{"compound": "Mn2RaSb2", "space_group": "I4/mmm", "method": "r²SCAN", "E_form [eV per atom]": -0.71}
{"compound": "MgSeO3", "space_group": "Pnma", "method": "r2SCAN+rVV10", "V/N [A^3/atom]": 11.2}
{"compound": "brownmillerite Al2Ca2O5", "method": "r2SCAN+rVV10", "modulus of rigidity [GPa]": 86, "Young's modulus of elasticity [GPa]": 219}
{"compound": "RuFeNd", "space_group": "Imma", "method": "r2SCAN+DMFT at 600 K with a fixed double counting", "remark": "4f levels left out; 4f moments left out", "magnetic-ion contribution to the states at the poorer edge of the DMFT gap (0 if there is no gap or a wide band sets it) [%]": 0.00, "site-averaged persistent magnetic moment μ_Fe in DMFT [μ_B]": 1.86}
{"compound": "Al10MgO16", "space_group": "R3m", "system": "gap: HSE06, wavelength: 193, thickness: 500", "method": "r2SCAN with independent particles and HSE06's gap", "polarization anisotropy of the absorption onset [eV]": 0.15, "α at λ = 193 nm [per μm]": 0.00, "theoretical maximum solar cell efficiency for a film 500 nm thick [%]": 0.0, "independent-particle electronic dielectric constant": 2.82, "Abbe number V_d": 81.8}
{"compound": "RuY3Ge2", "space_group": "Pnma", "method": "GGA-PBEsol", "E_form [eV per atom]": -0.77}
{"compound": "B2 TiAl", "space_group": "Pm-3m", "measured": "TiAl (L1_0, P4/mmm): cohesive energy = 4.51 eV per atom; TiAl (P4/mmm): density = 3.9 g/cm³", "method": "r²SCAN", "crystallographic density D_x [g/cm^3]": 3.90, "formation energy with respect to competing phases [meV per atom]": 139, "E_coh [eV per atom]": 4.44, "electronic density of states at the Fermi level N(E_F) [per eV per atom]": 1.01}
{"compound": "InCa", "space_group": "Pm-3m", "method": "r²SCAN", "E_form [eV per atom]": -0.58}
{"compound": "Ni5GeO4(BO3)2", "space_group": "Pnma", "method": "r2SCAN+U", "magnetization M [Bohr magnetons per atom]": 0.00}
{"compound": "Ti4ON3", "space_group": "Pm-3m", "method": "r²SCAN", "bulk elastic modulus [GPa]": 284}
{"compound": "hexagonal CoO", "measured": "CoO (cubic, Fm-3m): formation enthalpy = -237.9 kJ/mol (298.15 K)", "method": "r2SCAN+U+rVV10", "E_form [eV per atom]": -1.19}
{"compound": "wurtz-stannite MgCu2SiSe4", "measured": "density = 4.676 g/cm³ (orthorhombic, single crystal, calculated from X-ray cell)", "method": "r2SCAN+rVV10", "crystallographic density D_x [g/cm^3]": 4.74, "formation energy with respect to competing phases [meV per atom]": 22, "E_coh [eV per atom]": 3.84}
{"compound": "Ac3SiTe2(010) surface", "space_group": "Fddd", "method": "r2SCAN+rVV10", "vacuum work function [eV]": 2.80}
{"compound": "InNa3F6", "space_group": "P21/c", "method": "G0W0@r2SCAN (with r2SCAN's spin-orbit coupling added)", "calculated direct QP gap (G₀W₀+SOC) [eV]": 10.20, "calculated direct QP gap minus fundamental QP gap (G_0W_0, SOC included) [eV]": 0.00}
{"compound": "CsCl-type MgDy(100) surface", "method": "r²SCAN", "surface energy [J/m2]": 1.03}
{"compound": "SnMgAg2Se4", "space_group": "I-42m", "method": "r2SCAN+rVV10", "V/N [A^3/atom]": 27.0}
{"compound": "Ru2YSi2", "space_group": "I4/mmm", "system": "without spin polarization", "method": "r²SCAN", "V/N [A^3/atom]": 16.6}
{"compound": "Co3MgO6", "space_group": "C2/m", "method": "r²SCAN", "E_form [eV per atom]": -1.60}
{"compound": "CdDyCsSe3(011) surface", "space_group": "Cmcm", "method": "r2SCAN+rVV10", "surface energy [J/m2]": 0.49}
{"compound": "ordered Cd0.2Zn0.8S(11-20) surface", "space_group": "P3m1", "method": "r²SCAN", "surface energy [J/m2]": 0.42}
{"compound": "BaNaBS3", "space_group": "C2/m", "method": "r2SCAN+rVV10", "magnetization M [Bohr magnetons per atom]": 0.00}
{"compound": "BaP2", "space_group": "P21/c", "method": "r²SCAN", "magnetization M [Bohr magnetons per atom]": 0.00}
{"compound": "NiGa2", "space_group": "I4/mmm", "system": "(114) surface, no spin", "method": "r2SCAN+rVV10", "surface energy [J/m2]": 1.61}
{"compound": "V3AlO9", "space_group": "C2/c", "method": "r2SCAN+U", "V/N [A^3/atom]": 14.5}
{"compound": "Al2Se3O12", "space_group": "R-3", "method": "evGW0", "calculated band-gap energy [eV]": 7.73}
{"compound": "SiSe", "space_group": "Cmc21", "method": "derived from diffusion Monte Carlo on cohesion (with LDA's fixed nodes) and from the RPA on formation and cohesion (on r2SCAN's orbitals)", "RPA underestimate of E_coh [eV per atom]": 0.18}
{"compound": "GaNi2Lu6(011) surface", "space_group": "Immm", "system": "without spin polarization", "method": "r²SCAN", "vacuum work function [eV]": 3.37}
{"compound": "CrPrB4", "space_group": "Pbam", "method": "r²SCAN", "V/N [A^3/atom]": 10.7}
{"compound": "Ag6SbF12", "space_group": "R-3", "system": "(10-11) surface", "method": "r²SCAN", "surface energy [J/m2]": 0.27}
{"compound": "Fe3MnTi2(11-20) surface", "space_group": "P63/mmc", "method": "r²SCAN", "surface energy [J/m2]": 2.47}
{"compound": "MgBa2P2", "space_group": "Cmc21", "method": "HSE", "calculated smallest direct band-gap energy E_g,dir [eV]": 1.81}
{"compound": "Cu2InGaTe4", "space_group": "I-4", "system": "(110) surface", "method": "r2SCAN+rVV10", "surface energy [J/m2]": 0.48}